GGA-PBEsol run on Ag2Br6NaSb (R3, No. 146), neutral Cu interstitial defect (Cu_i), 30-site supercell finished: calculated gap between filled and empty levels = 0.458 eV
GGA-PBEsol run on Pt3Cu2In (C2/m) finished: density of states within about 0.4 eV of the Fermi level = 0.415 states/eV per atom
r²SCAN run on delta-AlLiO2(110), film thickness 5.5 Å finished: ionization energy = 6.20 eV
HISS+SOC run on AlCuIrTi (F-43m, No. 216) finished: calculated band gap = 0.00 eV
r²SCAN+rVV10 run on CaO8Re2 (C2/m, No. 12) finished: volume = 15.4 Å³/atom
r²SCAN run on ZrNi2Si3 (C2/m), Zn substituting for Si (5-fold site), 1 in 24 finished: lattice constant a = 5.354 Å, lattice constant b = 5.354 Å, lattice constant c = 12.03 Å, mean distance from the doped site to its 5 nearest neighbours = 2.362 Å, change in volume per atom = 0.459 %
BEEF-vdW run on Si3C (P-6m2), P substituting for C, 1 in 8 finished: density of states within about 0.4 eV of the Fermi level = 0.138 states/eV per atom
HSE run on MgS5Se3Zn7 (P3m1, No. 156) finished: calculated widest gap near the Fermi level = 2.702 eV, calculated gap between filled and empty levels = 2.702 eV
HSE03 run on Al4SSe2Te (P3m1, No. 156), Bi atom occupying a S lattice site (BiS), 1 of 4 replaced finished: calculated widest gap near the Fermi level = 0.748 eV, calculated gap between filled and empty levels = 0.000 eV, net spin moment of the cell = 1 μB, largest spin moment on one atom = 0.214 μB
GGA-PBEsol run on Ag3In (C2/m, No. 12), neutral Ag vacancy (VAg) (site 1 of 3), 32-atom simulation cell, In-rich chemical potentials finished: defect formation energy = 0.63 eV
GGA-PBEsol run on NiV8(100) (I4/mmm, No. 139), film thickness 17.4 Å (remark: doubtful: the cells may be in different spin or electronic states, so their differences needn't come from the stated change) finished: work function = 4.02 eV
GGA-PBEsol run on NbGeAs (P4/nmm), neutral Ge interstitial, 24-atom cell, from the pure elements finished: defect formation energy = 5.42 eV
GGA-PBEsol run on Co2Ga2Sr (I4/mmm, No. 139) finished: density of states within about 0.4 eV of the Fermi level = 0.636 states/eV per atom
GGA-PBEsol run on Ba2InPt2 (C2/c, No. 15) (remark: without LO-TO splitting) finished: top optical phonon = 156 cm-1
GGA-PBEsol run on Cd4S2SeTe (Amm2, No. 38), neutral Cd-on-Te antisite defect (CdTe), 32-atom supercell, referenced to the pure elements finished: defect formation energy = 2.71 eV
SevenNet-l3i5 (machine-learned potential) run on Al8As5Sb3 (P1, No. 1), Ge atom occupying a Sb lattice site (GeSb) (site 3 of 3), 1 of 6 replaced finished: substitution energy = 0.22 eV